Computed values

Ge2Sb2Te5(0001) deposited on Ba4Sb2O(001)
functional: r²SCAN+rVV10
interfacial work of separation: 0.46 J/m2
smallest cross-interface atomic separation: 3.48 Å
dipole-induced potential shift at the interface: 0.54 eV

Bi2Te3(0001) deposited on InSe(0001) (P6_3/mmc)
functional: r²SCAN+rVV10
interfacial work of separation: 0.20 J/m2
smallest cross-interface atomic separation: 3.61 Å
dipole-induced potential shift at the interface: -0.01 eV